DFT results

PBE+D2 gives YScAl₂N₄ (space group Pmmm, no. 47) (remark: doubtful: the cell and its end members may not have kept one structure) an E_mix (ref. YSc₃N₄ and YAl₃N₄, both Pmmm) of 143.0 meV/atom.
PET-OMAD-S (machine-learned potential) predicts that YSc₂AlN₄ (space group Pmmm, no. 47) (remark: doubtful: the cell and its end members may not have kept one structure) has an E_mix (ref. YSc₃N₄ and YAl₃N₄, both Pmmm) of 14.29 meV/atom.